compound  case  theory  remark  TS energy vs. isolated neutral passivated site + H2O(g) [eV]  product-state energy referenced to the isolated neutral passivated defect and gaseous H2O [eV]
Si dangling bond backed by three C near the nitrided SiO2/4H-SiC interface on the polar faces  0.7 Å into the 4H-SiC from interface 1, the Si face, (0001), of 4H-SiC against nitrided SiO2, total charge 0, reaction: Si-F + H2O → Si-OH + HF  HSE  one path at one site in one model; an end point may not be fully relaxed; not checked against measurements  1.77  0.22